α-cristobalite SiO2(101) terminated by 4.9 non-geminal single silanol groups per nm², reaction O-H* + ReF6 → O-ReF5* + HF (first ligand exchange), periodic surface cell, 1.63 nm² by HSE06-D3(BJ)//r2SCAN+rVV10 (remark: not checked against measurements) → E_ads before reaction (negative = bound) -0.36 eV, net reaction energy including product desorption, from separated reactants to separated products -0.52 eV, E(separated products, best site found) − E(separated reactants) -0.59 eV, energy of the adsorbed products relative to the separated reactants, before desorption -0.30 eV, energy cost of desorbing the gaseous product from the surface -0.22 eV
uncovered monoclinic WO3 (001), etch step CHF3(g) → CHF2 (on 1 O) + F (on 1 W) (CHF3 breaking its C-F bond), 1.08 nm^2 surface supercell by ωB97M-V//r2SCAN+rVV10 (remark: not checked against measurements) → E_ads before reaction (negative = bound) -0.52 eV, energy of reaction, separated reactants to product -0.35 eV, reaction energy of the same dissociation from separated reactants to the lowest-energy product found (bonding may differ from the equation) -0.62 eV
hexagonal wurtzite ZnO(0001) surface hydroxylated with 5.6 bridge-bonded OH per nm², reaction OH* + EtOH → OEt* + H2O (surface group's replacement), periodic surface cell, 1.08 nm² by ωB97M-V//r2SCAN+rVV10 (remark: not checked against measurements; a more strongly bound state lies off this path; the polar slab has an unscreened field) → E_ads before reaction (negative = bound) -0.98 eV
fluorinated rutile SnO2(110) (9.3 F/nm²), ligand transfer F* + AlCl(CH3)2 → Cl* + AlF(CH3)2, which hands Cl to a top Sn atom (originally bonded to 5 O and 1 F), 1.29 nm^2 surface supercell by HSE06-D3(BJ)//r2SCAN+rVV10 (remark: not checked against measurements; its electronic state is in doubt; sensitive to the slab's thickness) → E_ads before reaction (negative = bound) -1.24 eV
H/Si(110) at a coverage of one H on every top-layer Si atom, etch step (*Si)(*SiH)2Si• + CCl4(g) → (*Si)(*SiH)2SiCl + CCl3(g) (the dangling bond taking Cl from CCl4), supercell cross-section 1.25 nm² by HSE06-D3(BJ)//r2SCAN+rVV10 (remark: not checked against measurements) → adsorption energy E_ads before reaction (negative = exothermic) -0.42 eV, reaction energy ΔEr (free reactants → free products) -1.39 eV, reaction energy before product desorption (relative to isolated reactants) -1.74 eV, energy required to desorb the volatile reaction product 0.34 eV
dimerized Ge(100)-(2×1) with one terminal Ge-H bond per dimer atom, etch step (*Ge)2(*GeH)GeH + NF2(g) → (*Ge)2(*GeH)Ge• + NHF2(g) (NF2• taking H), supercell cross-section 1.28 nm² by HSE06-D3(BJ)//r2SCAN+rVV10 with a ωB97M-V cluster correction (remark: not checked against measurements) → adsorption energy E_ads before reaction (negative = exothermic) -0.12 eV, reaction energy ΔEr (free reactants → free products) -0.23 eV, reaction energy before product desorption (relative to isolated reactants) -0.43 eV, energy required to desorb the volatile reaction product 0.20 eV
fluorinated α-Al2O3(0001), with 10.2 F per nm², ligand transfer F* + AlH(CH3)2 → H* + AlF(CH3)2, which hands H to a top Al atom (originally bonded to 2 O and 2 F), 1.37 nm² cell by rev-vdW-DF2//r2SCAN+rVV10 (remark: not checked against measurements; the starting site has a lower form) → E_ads before reaction (negative = bound) -1.64 eV, reaction energy ΔE = E(separated products) − E(separated reactants) -0.29 eV, ΔE from separated reactants to adsorbed products, prior to desorption -1.93 eV, desorption energy of the gaseous reaction product 1.64 eV
LaF3(0001), ligand transfer F* + BF2Cl → Cl* + BF3, which hands Cl to a top La atom (originally bonded to 9 F), 1.33 nm² cell by HSE06-D3(BJ)//r2SCAN+rVV10 (remark: not checked against measurements) → E_ads before reaction (negative = bound) -1.35 eV, reaction energy ΔE = E(separated products) − E(separated reactants) -0.90 eV, ΔE from separated reactants to adsorbed products, prior to desorption -1.28 eV, desorption energy of the gaseous reaction product 0.38 eV
clean GaP(110), reaction H2S(g) → SH* + H* (dissociative adsorption; SH goes to the Ga atom and H to the P atom) at two bonded surface atoms (bare Ga and bare P), 1.25 nm² cell by RPBE//r2SCAN+rVV10 (remark: not checked against measurements) → adsorption energy E_ads of the reactant (negative = exothermic) -0.33 eV, final-state energy referenced to the separated reactants -0.61 eV
Si0.5Ge0.5(100)-(2×1), with one F on each dimer atom, etch step F2(g) → F (on a further Ge and a further Si) + F (on the site's own Si), with the surface's Ge-Si parted (the first reaction of F2 near the Si-Ge dimer bond of (*Ge)2(*GeF)SiF), near the site: one Ge atom starts bonded to F at 1.74, Si at 2.40, Si at 2.41, Si at 2.46 Å, 1.22 nm² cell by r2SCAN+rVV10 (remark: not checked against measurements; one random arrangement of the alloy) → E_ads before reaction (negative = bound) -0.22 eV, energy of reaction, separated reactants to product -6.94 eV
otherwise unpassivated InAs(110) surface, reaction PH3(g) + Cl* → PH2* + HCl(g) (exchange with a surface group; the molecule's H atom bonds to the surface group's Cl atom, and the rest of the molecule stays on the surface) at a surface In atom, next to an H-covered As atom, in-plane cell area 1.57 nm² by r2SCAN+rVV10 (remark: not checked against measurements) → E_ads before reaction (negative = bound) -0.91 eV, net reaction energy including product desorption, from separated reactants to separated products 1.02 eV
amorphous Si3N4 with 4.3 NH2 and 4.3 NH per nm², etch step (*N)3Si(NH2) + HCl(g) → (*N)2SiCl(NH2) + *NH (HCl breaking the Si-N back bond), Si site with initial Si–N bond lengths of 1.73, 1.73, 1.79 and 1.79 Å, cell area 1.16 nm² by HSE06-D3(BJ)//r2SCAN+rVV10 (remark: not checked against measurements; a proton is already shared or passed in the adsorbed state; one patch of a glass that a learned potential made; one site of one small amorphous model; the surface is metastable, as it has a lower form) → E_ads before reaction (negative = bound) -1.41 eV
hydroxylated HfO2 (monoclinic) (-111), 2.3 terminal + 2.3 bridging OH/nm^2, reaction O-H* + Cu(hfac)(vtms) → O-Cu(vtms)* + Hhfac (first ligand exchange; vtms = vinyltrimethylsilane), periodic surface cell, 1.31 nm² by r2SCAN+rVV10 (remark: not checked against measurements; a bond of the adsorbed molecule has already changed; other bonds change too) → E_ads before reaction (negative = bound) -2.16 eV
clean (110)-oriented InP surface, reaction NH3(g) → NH2* + H* (dissociative adsorption; NH2 goes to the In atom and H to the P atom) at two bonded surface atoms (bare In and bare P), slab area 1.47 nm² per cell by RPBE//r2SCAN+rVV10 (remark: not checked against measurements) → adsorption energy E_ads of the reactant (negative = exothermic) -0.71 eV, final-state energy referenced to the separated reactants 0.99 eV, ΔE from the isolated reactants to the product at the lowest-energy site found 0.29 eV
GaN(10-10) surface without adsorbates, reaction C3H8(g) → CH(CH3)2* + H* (dissociative adsorption; CH(CH3)2 goes to the Ga atom and H to the N atom) at two top atoms that face each other across a trough (bare Ga and bare N), periodic surface cell, 1.32 nm² by HSE06-D3(BJ)//r2SCAN+rVV10 (remark: not checked against measurements) → E_ads before reaction (negative = bound) -0.54 eV, product energy referenced to the separated reactants -1.19 eV
H-terminated In0.5Ga0.5P(001)-(2×2), reaction Zn(C2H5)2(g) + H* → ZnC2H5* + C2H6(g) (exchange with a surface group; the molecule's C atom bonds to the surface group's H atom, and the rest of the molecule stays on the surface) at a surface P atom, single H on every dimer, 1.28 nm² surface cell by r2SCAN+rVV10 (remark: not checked against measurements; one random arrangement of the alloy) → adsorption energy E_ads of the reactant (negative = exothermic) -0.77 eV, reaction energy after byproduct desorption, relative to the separated reactants -1.17 eV, reaction energy ΔEr before product desorption, referenced to the separated reactants -1.45 eV, ΔE for desorption of the volatile product 0.28 eV
otherwise clean InN(10-10), reaction GaCl3(g) + NH2* → NH(GaCl2)* + HCl(g) (exchange with a surface group; the two bonds swap partners) at a surface In atom, a neighbouring N bears H, 1.61 nm² cell by HSE06-D3(BJ)//r2SCAN+rVV10 (remark: not checked against measurements; the surface rearranged as it relaxed) → E_ads before reaction (negative = bound) -3.78 eV, net reaction energy including product desorption, from separated reactants to separated products 0.20 eV
bare a-InGaZnO4, etch step F2(g) → F (on 1 O) + F (on 2 Zn) (F2 breaking its F-F bond), supercell cross-section 1.16 nm² by RPBE//r2SCAN+rVV10 (remark: not checked against measurements; one patch of a glass that a learned potential made) → adsorption energy E_ads before reaction (negative = exothermic) 0.25 eV
bare rutile TiO2(110), reaction TiCl4 → TiCl3* + Cl* (dissociative adsorption), periodic surface cell, 1.15 nm² by r2SCAN+rVV10 (remark: not checked against measurements; sensitive to the slab's thickness) → E_ads before reaction (negative = bound) -0.77 eV, product energy referenced to the separated reactants -1.85 eV, reaction energy relative to the separated reactants, product at the best site found -2.67 eV
GaAs(110) surface with every top-layer Ga capped by one OH and every top-layer As capped by one H, reaction O-H* + ZnEt2 → O-ZnEt* + C2H6 (first ligand exchange), periodic surface cell, 1.35 nm² by rev-vdW-DF2//r2SCAN+rVV10 (remark: not checked against measurements) → E_ads before reaction (negative = bound) -0.65 eV, net reaction energy including product desorption, from separated reactants to separated products -1.25 eV, energy of the adsorbed products relative to the separated reactants, before desorption -1.47 eV, energy cost of desorbing the gaseous product from the surface 0.22 eV
bare GaSb(110) surface, etch step *Ga + *SbH2 + HF(g) → *Ga-F + SbH3(g) (HF turning SbH2 into SbH3; once the site has reacted with 2 HF), 1.58 nm^2 surface supercell by ωB97M-V//r2SCAN+rVV10 (remark: not checked against measurements; the reference surface relaxed to a lower form) → E_ads before reaction (negative = bound) -0.47 eV, reaction energy ΔE = E(separated products) − E(separated reactants) 1.13 eV, ΔE from separated reactants to adsorbed products, prior to desorption 0.25 eV
hydrogen-passivated (2×1) reconstruction of the germanium (001) surface, outside the reaction site, reaction GeCl4(g) → GeCl3* + Cl* (dissociative adsorption; GeCl3 goes to the Sn atom and Cl to the Ge atom) at neighbouring atoms of two dimers in one row (bare Ge and bare Sn), periodic surface cell, 2.56 nm² by rev-vdW-DF2//r2SCAN+rVV10 (remark: not checked against measurements) → E_ads before reaction (negative = bound) -0.43 eV, product energy referenced to the separated reactants -2.07 eV
bare MgO(100), reaction H2 → H* + H* (dissociative adsorption), 1.41 nm² cell by r2SCAN+rVV10 (remark: not checked against measurements) → E_ads before reaction (negative = bound) -0.08 eV
monolayer h-BN, reaction NH3 → NH2* + H* (dissociative adsorption), 1.35 nm² cell by RPBE//r2SCAN+rVV10 (remark: not checked against measurements) → adsorption energy E_ads of the reactant (negative = exothermic) 0.07 eV, final-state energy referenced to the separated reactants 1.88 eV